DFT results

Cs2CdGeS4 in Pca21 by r2SCAN+rVV10 => elastic shear modulus 12 GPa, modulus of elasticity in tension 32 GPa